Simulation summary

Calculations on alpha-cristobalite SiO2 (pressure: 4 GPa) with DFT-PBEsol yield a static dielectric constant of 4.6. Experimentally, SiO2 (cristobalite, P41212) at ambient pressure has a static permittivity of 3.81 (ceramic, microwave frequency).
Calculations on BC2N in Pmm2 (-2.25% biaxial strain in the (100) plane, other dimensions held) with DFT-PBE yield a static dielectric constant of 6.7.